r2SCAN run on cubic Sc5AuS8 [F-43m, No. 216] finished: E_f = -1.93 eV atom⁻¹
r2SCAN run on monoclinic Pb2Cd2SSe3 [Pm, No. 6] finished: E_f = -0.67 eV atom⁻¹